Simulation summary

r2SCAN+rVV10 run on Sc3SbTe2 (C2/c) finished: formation energy = -1.27 eV per atom